DFT results

Task: estimate the LDA result for polar orthorhombic Hf0.5Zr0.5O2 (space group 29) with cation-site Ba at 3.12% and compensating O vacancies on 1.56% of the O sublattice ((001) film at -1% biaxial strain, one quasi-random Zr16Hf15BaO63 cell) (remark: not checked against measurements).
Answer: calculated electronic band gap (counting any defect levels) 3.84 eV

Task: estimate the DD-PBE0 on r2SCAN+rVV10 geometries result for antimony-doped TiO2 (anatase) with titanium vacancies (Ti sites per 12 f.u.: 4 substituted, 1 empty) (lowest arrangement found, stress-free, space group P1) (remark: not checked against measurements).
Answer: calculated electronic band gap 4.55 eV

Q: What does r2SCAN+rVV10 give for monoclinic HfO2, space group P21/c, with Ca on 3.12% and W on 3.12% of cation sites (stress-free, one quasi-random Hf30CaWO64 cell) (remark: not checked against measurements)?
A: The calculated electronic band gap (counting any defect levels) is 2.67 eV.

Task: estimate the HSE06 on r2SCAN+rVV10 geometries result for tin-doped HfO2, antipolar orthorhombic phase (Pbca), dopant concentration 6.25% of cation sites (clamped to the polar phase's (001) plane at 0% biaxial strain, in its own lowest orientation, one quasi-random Hf30Sn2O64 cell) (remark: not checked against measurements).
Answer: calculated electronic band gap (counting any defect levels) 5.66 eV

Q: What does HSE06 on r2SCAN+rVV10 geometries give for antimony-doped AlN, hexagonal BN-like polymorph with planarity enforced, 8.33% cation-site doping (stress-free, one quasi-random Al44Sb4N48 cell) (remark: this method missed its lab check)?
A: The calculated electronic band gap (counting any defect levels) is 1.29 eV.

Task: estimate the rev-vdW-DF2 with spin-orbit coupling result for a bilayer of HfSSe (Se-Hf-S from the bottom) on HfS2 in AbC AbC stacking (sites lettered from the bottom, anions in capitals, strained to a common lattice) (remark: not checked against measurements).
Answer: calculated electronic band gap 0.38 eV

Task: estimate the DD-PBE0 on r2SCAN+rVV10 geometries result for Sr4Ti3O10:K,Ta (RP structure, 1 K_Sr and 1 Ta_Ti per 2 f.u.) (lowest arrangement found, stress-free, space group C2) (remark: not checked against measurements).
Answer: calculated electronic band gap 3.55 eV

Q: What does DD-PBE0 on r2SCAN+rVV10 geometries give for perovskite-phase BaZrO3 with Al occupying 1 of the Zr sites and F occupying 1 of the O sites in 8 formula units (lowest arrangement found, stress-free, space group P4) (remark: not checked against measurements; its symmetry isn't settled)?
A: The calculated electronic band gap is 4.97 eV.

Q: What does GGA-PBEsol give for gallium-doped, cation-deficient ZnO, hexagonal BN-like polymorph with planarity enforced, 8.33% dopant and 4.17% compensating vacancies on cation sites (stress-free, one quasi-random Zn42Ga4O48 cell) (remark: the same calculation in HSE06 missed its lab check)?
A: The calculated electronic band gap (counting any defect levels) is 0.87 eV.

Task: estimate the HSE06 on r2SCAN+rVV10 geometries result for wurtzite AlN with Si on 4.17% of the cation sites and C on 4.17% of the anion sites (stress-free, one quasi-random Al46Si2C2N46 cell, uniform polarization reversal through the layered hexagonal structure).
Answer: calculated electronic band gap (at the transition state) 4.49 eV

Task: estimate the HSE06 on r2SCAN+rVV10 geometries result for wurtzite-structure AlN containing 8.33 at.% calcium and 8.33 at.% zirconium relative to total cations ((0001) film at -3% biaxial strain, one quasi-random Al40Ca4Zr4N48 cell, uniform polarization reversal through the layered hexagonal structure).
Answer: calculated electronic band gap (at the transition state) 3.48 eV

Task: estimate the GGA-PBEsol result for non-polar orthorhombic (Pbcn) Hf0.5Zr0.5O2 with S on 1.56% of the anion sites (stress-free, one quasi-random Hf16Zr16O63S cell) (remark: not checked against measurements).
Answer: calculated electronic band gap (counting any defect levels) 3.72 eV

Q: What does r²SCAN give for charge-compensated K-doped tetragonal Hf0.5Zr0.5O2 (P42/nmc) with K on 6.25% of cation sites and vacancies on 4.69% of O sites (stress-free, one quasi-random Hf15Zr15K2O61 cell) (remark: not checked against measurements; the tetragonal cell is distorted, and is tetragonal only on average)?
A: The calculated electronic band gap (counting any defect levels) is 4.52 eV.

Task: estimate the HSE06 on r2SCAN+rVV10 geometries result for polar orthorhombic (Pca21) ZrO2 with Ge on 3.12% of the cation sites and Ti on 3.12% of the cation sites (stress-free, one quasi-random Zr30GeTiO64 cell) (remark: not checked against measurements).
Answer: calculated electronic band gap (counting any defect levels) 4.70 eV

Task: estimate the HSE06 on r2SCAN+rVV10 geometries result for Ca/Sn co-doped rocksalt GaN with 16.7% Ca and 16.7% Sn on the cation sites (stress-free, one quasi-random Ga32Ca8Sn8N48 cell) (remark: this method missed its lab check).
Answer: calculated electronic band gap (counting any defect levels) 2.05 eV

Q: What does r²SCAN give for the P21/c monoclinic phase of Hf0.25Zr0.75O2 with Ti dopants occupying 6.25% of cation sites (stress-free, one quasi-random Zr23Hf7Ti2O64 cell) (remark: not checked against measurements)?
A: The calculated electronic band gap (counting any defect levels) is 3.38 eV.